Calculated properties

Crystal & Symmetry & Method & Remark & Mixing energy relative to HCoO2 and HAlO2 in the Cmc21 structure [meV per atom] \\
\hline
H2AlCoO4 & #8 & r2SCAN meta-GGA & doubtful: it includes the strain energy of another functional's geometry & 0.118 \\